{"compound": "AlRhSc", "space_group": "Pnma", "method": "r²SCAN", "imaginary part of the interband dielectric function at 3 eV": 14, "imaginary part of the interband dielectric function at 5 eV": 7.4}
{"compound": "olivine manganese(III) phosphate", "method": "r²SCAN+U shifted to the HSE06 gap", "calculated energy difference ΔE (absorption onset minus band gap) [eV]": 0.13, "direct absorption onset at α = 10 μm⁻¹ [eV]": 3.34, "α_direct at λ = 589 nm [per μm]": 0.00, "ideal solar conversion efficiency of a 0.5 micron thick PV cell without phonon-assisted absorption [%]": 9.0}
{"compound": "AgCuH₄Rb₂", "space_group": "Fddd", "method": "r²SCAN", "zz component of the Rb electric-field-gradient tensor in its principal axis system [×10²¹ V/m²]": 3.31, "Rb-site field-gradient asymmetry parameter": 0.79, "unsigned quadrupole coupling constant (QCC) of Rb [MHz]": 10.7, "highest Rb NQR frequency [MHz]": 5.87, "zz component of the Cu electric-field-gradient tensor in its principal axis system [×10²¹ V/m²]": -4.01, "Cu-site field-gradient asymmetry parameter": 0.02}
{"compound": "C₈H₃NOS₂", "space_group": "P2₁/c", "method": "r²SCAN", "r2SCAN gap without SOC [eV]": 2.88}